* Na2PtI6 (space group R-3), -3% uniaxial strain along [11-20]: HSEsol calculated band-gap energy 1.66 eV